* Cs2K2OBr2 (I4/mmm): SevenNet-l3i5 (machine-learned potential) shear modulus (Hill average) 3.71 GPa, Young's modulus (Hill average) 10.08 GPa, elastic constant C11 27.04 GPa, elastic constant C12 10.31 GPa, elastic constant C13 4.55 GPa, elastic constant C33 18.56 GPa